Hg4SeTe3 in R-3m, using the Pb4SeTe3 cell parameters
functional: DFT-PBE
remark: doubtful
density of states within about 0.2 eV of the Fermi level: 0.712 states/eV per atom